Computed values

Compound	Symmetry	Case	Functional	Theoretical energy band gap [eV]
Al3 N4 Sc1	Pm-3m, cubic	+3% uniaxial strain along [110]	r2SCAN0	4.26